Crystal	Space group	System	Functional	Remark	Result
rutile SnO2	P42/mnm	vacancy–aluminum defect pair (v_O–Al_Sn), charge +2, spin 1/2, about Cs symmetry, nucleus: Sn with 6 O at 2.04 to 2.08 Å, 4.63 Å from the atom with the most spin	DD-PBE0 on HSE06 geometries	-	N↑ − N↓ in the atom's Voronoi cell 0.000 electrons
polar orthorhombic HfO2	Pca21	missing oxygen atom, charge -1, spin 1/2, on the O site with 4 Hf at a mean 2.18 Å, about C1 symmetry, nucleus: Hf with 6 O at 2.08 to 2.40 Å, with the most spin	PBEsol on HSE06 geometries	the electron may be partly the host's own	N↑ − N↓ in the atom's Voronoi cell 0.209 electrons
4H-SiC	P63mc	Al on Si's site next to a vacancy of C, 4H polytype, charge 0, spin 1/2, on the hexagonal site of C and the quasi-cubic site of Si, about Cs symmetry, nucleus: Si with 3 C at 1.87 to 1.90 Å, 3.22 Å from the atom with the most spin, mean of 2 alike	HSE06 hybrid DFT	-	N↑ − N↓ in the atom's Voronoi cell 0.100 electrons; s contribution to the site's PAW-sphere spin magnetisation 0.007 electrons; N_p↑ − N_p↓ in the atom's PAW sphere 0.027 electrons; d contribution to the site's PAW-sphere spin magnetisation 0.006 electrons
α-quartz SiO2	P3221	Sn on Si's site next to interstitial H, charge 0, spin 1/2, about C1 symmetry, nucleus: Si with 4 O at 1.59 to 1.62 Å, 3.3 Å from the atom with the most spin	r2SCAN on HSE06 geometries	-	N↑ − N↓ in the atom's Voronoi cell 0.005 electrons
diamond cubic Si	-	iron substitutional, charge 0, spin 2, about Cs symmetry, nucleus: Si with 3 Si at 2.34 to 2.35 Å and 1 Fe at 2.39 Å, 2.39 Å from the atom with the most spin	PBEsol on HSE06 geometries	not a gapped ground state in this method	N↑ − N↓ in the atom's Voronoi cell 0.137 electrons
ordered Hf0.5Zr0.5O2	Pc	vacancy–fluorine defect pair (v_O–F_O), polar orthorhombic phase, Hf and Zr in alternate (001) planes, charge 0, spin 1/2, on the O site with 2 Hf and 1 Zr at a mean 2.11 Å and the O site with 2 Hf and 2 Zr at a mean 2.19 Å, about C1 symmetry, nucleus: Hf with 6 O at 2.07 to 2.38 Å, 3.27 Å from the atom with the most spin	PBEsol on HSE06 geometries	-	N↑ − N↓ in the atom's Voronoi cell 0.134 electrons
beta-Si3N4	P63/m	vacancy–oxygen defect pair (v_N–O_N), charge -1, spin 1/2, on the N site with 3 Si at a mean 1.73 Å and the N site with 3 Si at a mean 1.74 Å, about Cs symmetry, nucleus: Si with 4 N at 1.72 to 1.75 Å, 3.14 Å from the atom with the most spin, mean of 2 alike	PBEsol on HSE06 geometries	-	N↑ − N↓ in the atom's Voronoi cell 0.004 electrons
InGaZnO4	P2/m	cobalt substituting for gallium, Ga and Zn ordered in rows, charge +1, spin 3/2, about Cs symmetry, nucleus: Zn with 4 O at 1.97 to 2.01 Å, 3.36 Å from the atom with the most spin, mean of 2 alike	DD-PBE0 on HSE06 geometries	the ground state is unsure	N↑ − N↓ in the atom's Voronoi cell 0.007 electrons
zinc-blende SiGe	F-43m	interstitial Fe, an ordered alloy, charge 0, spin 1, about Td symmetry, nucleus: Fe with 4 Si at 2.41 to 2.42 Å and 6 Ge at 2.80 to 2.81 Å, part of the defect and with the most spin	DD-PBE0 on HSE06 geometries	-	N↑ − N↓ in the atom's Voronoi cell 2.099 electrons
monoclinic ZrO2	-	hydrogen–fluorine defect pair (H_i–F_i), charge -1, spin 1/2, about C1 symmetry, nucleus: Zr with 7 O at 2.11 to 2.30 Å and 1 H at 2.43 Å, with the most spin	DD-PBE0 on HSE06 geometries	this charge is never the stable one	N↑ − N↓ in the atom's Voronoi cell 0.382 electrons
A-type La2O3	-	missing oxygen atom, charge +1, spin 1/2, on the O site with 6 La at a mean 2.73 Å, about D3d symmetry, nucleus: La with 6 O at 2.30 to 2.72 Å, with the most spin, mean of 6 alike	DD-PBE0 on HSE06 geometries	-	N↑ − N↓ in the atom's Voronoi cell 0.121 electrons
sinoite (Si2N2O)	-	vacancy–fluorine defect pair (v_N–F_O), charge -1, spin 1/2, about C1 symmetry, nucleus: Si with 1 F at 1.68 Å, 2 N at 1.82 Å and 1 Si at 2.51 Å, with the most spin	PBEsol on HSE06 geometries	-	N↑ − N↓ in the atom's Voronoi cell 0.279 electrons